{"compound": "HP3-silicon disulfide", "method": "r2SCAN+rVV10", "incompressibility [GPa]": 33}